Simulation summary

LAK gives Cr substituting for W in TiV4W (F-43m) (1 in 4) (remark: doubtful: it includes the strain energy of another functional's geometry) a ΔE_sub of 1.71 eV.

GAM gives a Si dopant on a Ga site in hexagonal V2GaC (#194) (1 of 8 replaced) a ΔE_sub of -0.32 eV.

PBEsol gives Si substituting for Ga (next to 4 Cu, 4 Ga and 2 Pd) in Pd2Cu3Ga8 (Cmmm) (1 in 16) a ΔE_sub of 0.23 eV.

HSE06 predicts that a C dopant on an O site (next to 2 Ga and 1 Ta) in wolframite-type GaTaO4 (1 of 16 replaced) (remark: doubtful: it includes the strain energy of another functional's geometry) has a ΔE_sub of 7.87 eV.

HSE06+D3(BJ) gives a Se dopant on a S site (site 1 of 6) in trigonal NbWMoS6 (#156) (1 of 24 replaced) (remark: doubtful: the cell isn't fully relaxed) a ΔE_sub of 0.58 eV.

SevenNet-0 (machine-learned potential) predicts that an Au dopant on a Cu site in orthorhombic Ca3Pt3Cu (#63) (1 of 6 replaced) has a ΔE_sub of -0.40 eV.

r2SCAN+SOC gives a Li dopant on a Mg site in tetragonal BaMg2Si2 (#139) (1 of 10 replaced) a ΔE_sub of -0.08 eV.

r²SCAN gives Cl substituting for Te (site 3 of 3) in Hg5SSeTe3 (Cm) (1 in 9) (remark: doubtful: it includes the strain energy of another functional's geometry) a ΔE_sub of -0.50 eV.

r²SCAN predicts that a Ga dopant on a Hg site in rhombohedral NiHgF6 (#148) (1 of 4 replaced) has a ΔE_sub of -4.63 eV.

WC gives Al substituting for Zn (site 2 of 2) in CdZnO2 (P2) (1 in 6) (remark: doubtful: it includes the strain energy of another functional's geometry) a ΔE_sub of -3.81 eV.

r2SCAN+rVV10 gives a Nb dopant on a Sb site (3-fold site) in monoclinic Sb2AsS2 (#12) (1 of 12 replaced) (remark: doubtful: it includes the strain energy of another functional's geometry) a ΔE_sub of 0.76 eV.

SCAN+rVV10 predicts that Ge substituting for Ga (site 2 of 3) in InGa6As7 (Imm2) (1 in 12) (remark: doubtful: it includes the strain energy of another functional's geometry) has a ΔE_sub of 1.36 eV.

HSE06 predicts that P substituting for Ga in AgGaTe2 (I-42d) (1 in 8) (remark: doubtful: it includes the strain energy of another functional's geometry) has a ΔE_sub of 2.78 eV.

HSE06+D3(BJ) predicts that a Cl dopant on a S site (site 2 of 2) in trigonal TiSn4S2Se8 (#156) (1 of 6 replaced) (remark: doubtful: it includes the strain energy of another functional's geometry) has a ΔE_sub of 0.15 eV.

SevenNet-l3i5 (machine-learned potential) gives a Ni dopant on a Cu site in tetragonal Co2AgCu (#139) (1 of 9 replaced) a ΔE_sub of -0.19 eV.

LDA predicts that a Pb dopant on an In site in tetragonal In2Ga2AlAs5 (#119) (1 of 6 replaced) (remark: doubtful: it includes the strain energy of another functional's geometry) has a ΔE_sub of 1.40 eV.

r²SCAN predicts that Zn substituting for In in MnRh2In (Fm-3m) (1 in 8) (remark: not the ground state) has a ΔE_sub of 0.62 eV.

r2SCAN+D3(BJ) gives a Si dopant on a Mg site in geikielite (MgTiO3) (#148) (1 of 8 replaced) a ΔE_sub of 3.30 eV.

r²SCAN predicts that a Te dopant on a Se site (site 3 of 4) in monoclinic Cd2ZnSSe2 (#6) (1 of 8 replaced) has a ΔE_sub of 0.65 eV.

PBEsol gives a Ge dopant on a Ga site (next to 6 Ga, 3 Nb and 3 V) in trigonal Nb3VGa2C2 (#156) (1 of 8 replaced) a ΔE_sub of -0.07 eV.

PBEsol predicts that a Co dopant on a Si site in orthorhombic Ir2Si (#62) (1 of 8 replaced) has a ΔE_sub of 2.32 eV.

r²SCAN predicts that a Pb dopant on a Nb site (5-fold site) in tetragonal BaNb4O6 (#123) (1 of 16 replaced) has a ΔE_sub of 5.16 eV.

PBEsol gives an As dopant on a P site in monoclinic AgZrPO5 (#15) (1 of 4 replaced) a ΔE_sub of 3.85 eV.

mBEEF gives a Cd dopant on an Au site in cubic Hf3Au2Al (#227) (1 of 8 replaced) (remark: doubtful: it includes the strain energy of another functional's geometry) a ΔE_sub of 1.61 eV.

rMS-RPBEl predicts that Cd substituting for Ge in pyrite-type GeN2 (Pa-3) (1 in 8) has a ΔE_sub of 3.72 eV.

r2SCAN+rVV10 predicts that a Rh dopant on a Ru site in orthorhombic Mg2RuH4 (#63) (1 of 8 replaced) has a ΔE_sub of 0.49 eV.

r²SCAN predicts that a Zn dopant on an As site (next to 6 Zr) in trigonal HfZr3Sb2As2 (#156) (1 of 8 replaced) has a ΔE_sub of 2.78 eV.

PBEsol+D3 predicts that a Sb dopant on a Se site (site 2 of 5) in trigonal Ga4Al4Te3Se5 (#156) (1 of 20 replaced) (remark: doubtful: it includes the strain energy of another functional's geometry) has a ΔE_sub of 2.11 eV.

r2SCAN+SOC predicts that Hf substituting for Ti in TiNb4WC4 (P-1) (1 in 4) (remark: doubtful: it includes the strain energy of another functional's geometry) has a ΔE_sub of 0.25 eV.

r²SCAN gives Nb substituting for Ta (site 1 of 2) in Ta2WMoC4 (P3m1) (1 in 8) a ΔE_sub of 0.10 eV.

MACE-MPA-0 (machine-learned potential) predicts that Sb substituting for Sn in V6SnGe (Pm-3) (1 in 4) has a ΔE_sub of -0.28 eV.

r2SCAN+SOC gives a Rh dopant on an Ir site in B2 IrAl (#221) (1 of 16 replaced) a ΔE_sub of -0.33 eV.